Computed values

La2IrAu3Al4 (space group C222), Ga-on-Au substitution (4-fold site), 1 in 9; PET-OMat-S (machine-learned potential); substitution energy: 0.4 eV
SnGe2Si3N8 (space group R-3m), P-on-N substitution (next to 1 Ge and 3 Si), 1 in 16; BLYP+D3(BJ) (remark: doubtful: it includes the strain energy of another functional's geometry); substitution energy: 3.0 eV
AlBNP (space group R3m), Cd-on-Al substitution, 1 in 13; PET-MAD-S 1.6+D3(BJ) (machine-learned potential); substitution energy: 2.9 eV
CaPd2Ga3 (space group P6/mmm), Zn substituting for Ga, 1 in 18; PBEsol; substitution energy: 0.2 eV
SrPt2ZnIn (space group I-4m2), Cd-on-Zn substitution, 1 in 5; WC (remark: doubtful: it includes the strain energy of another functional's geometry); substitution energy: 0.1 eV
Ti3FeN (space group Cmcm), P-on-N substitution, 1 in 6; HSE06; substitution energy: 3.0 eV
tetrataenite (NiFe), Sn-on-Fe substitution, 1 in 16; r²SCAN (remark: doubtful: it includes the strain energy of another functional's geometry); substitution energy: 0.6 eV
FeGa4Al (space group I4/mcm), In-on-Al substitution, 1 in 4; r²SCAN (remark: doubtful: it includes the strain energy of another functional's geometry); substitution energy: 0.9 eV